Calculated properties

| Formula | System | Method | Remark | Result |
|---|---|---|---|---|
| amorphous In-Ga-Zn oxide (In:Ga:Zn = 4:2:3) | O atom (bonded to 2 In and 1 Zn; 3.12 Å from the defect) at an O vacancy (charge 0; the missing O was bonded to 2 In and 2 Zn; nearest metals Zn at 1.8 Å, In at 1.9 Å, Zn at 2.1 Å, In at 2.4 Å and Ga at 3.4 Å) | r2SCAN meta-GGA | such values missed their lab check; a learned potential made the glass | oxygen-17 quadrupolar coupling C_Q -2.90 MHz; asymmetry parameter of the nuclear quadrupole interaction 0.83 |
| indium gallium oxide (amorphous, 1 In per 2 Ga) | O atom (bonded to 3 In and 1 Ga; 3.47 Å from the defect) at an O vacancy (charge 0; the missing O was bonded to 1 In and 2 Ga; nearest metals Ga at 1.2 Å, In at 2.2 Å, Ga at 2.6 Å, Ga at 2.8 Å and Ga at 3.5 Å) | HSE06 on r²SCAN geometries | such values missed their lab check; a learned potential made the glass | oxygen-17 quadrupolar coupling C_Q 2.33 MHz |
| amorphous 1:3:2 indium-gallium-zinc oxide | O atom (bonded to 1 In, 1 Ga and 1 Zn; 2.52 Å from the defect) at an O vacancy with one H 2.5 Å away (charge -1; as H on metal; the missing O was bonded to 2 In, 1 Ga and 1 Zn; the metals nearest to the vacant site are In at 1.8 Å, In at 1.9 Å, Ga at 2.3 Å, Zn at 2.5 Å and Zn at 3.7 Å) | r2SCAN meta-GGA | such values missed their lab check; a learned potential made the glass; metals trap two of the electrons, and in HSE06 such forms are almost never as stable as charge +1 | oxygen-17 quadrupolar coupling C_Q 5.47 MHz; asymmetry parameter of the nuclear quadrupole interaction 0.56 |
| amorphous In-Ga oxide (In:Ga = 2:1) | O atom (bonded to 2 In and 1 Ga at 1.87 to 2.19 Å), defect-free, quenched sample 5 | r²SCAN with semicore states | such values missed their lab check; a learned potential made the glass | oxygen-17 quadrupolar coupling C_Q 4.45 MHz |
| amorphous 1:4:1 indium-gallium-zinc oxide | O atom (bonded to 1 In and 3 Ga; 2.76 Å from the defect) at an O vacancy holding one H (charge +1; as H on metal; the missing O was bonded to 3 Ga and 1 Zn; nearest metals Ga at 1.8 Å, Ga at 2.0 Å, Ga at 2.4 Å, Zn at 2.6 Å and Ga at 3.6 Å) | r2SCAN meta-GGA | such values missed their lab check; a learned potential made the glass | oxygen-17 quadrupolar coupling C_Q 3.54 MHz; asymmetry parameter of the nuclear quadrupole interaction 0.57 |
| amorphous In-Ga-Zn oxide (In:Ga:Zn = 5:1:3) | O atom (bonded to 2 In and 1 Ga at 1.80 to 2.19 Å), defect-free, quenched sample 6 | r²SCAN with semicore states | such values missed their lab check; a learned potential made the glass | oxygen-17 quadrupolar coupling C_Q 6.02 MHz |
| In$_{2}$O$_{3}$ in the amorphous state | O atom (bonded to 3 In at 2.08 to 2.16 Å), quenched structure 6, no defects | LAK on r²SCAN geometries | such values missed their lab check; a learned potential made the glass | oxygen-17 quadrupolar coupling C_Q 5.95 MHz |
| indium zinc oxide (amorphous, 1 In per 5 Zn) | O atom (bonded to 4 Zn; 3.13 Å from the defect) at an O vacancy (charge 0; the missing O was bonded to 1 In and 3 Zn; nearest metals Zn at 1.3 Å, Zn at 1.5 Å, Zn at 2.1 Å, In at 2.6 Å and In at 3.4 Å) | HSE06 on r²SCAN geometries | such values missed their lab check; a learned potential made the glass; includes a lasting rearrangement of the glass | oxygen-17 quadrupolar coupling C_Q -3.63 MHz |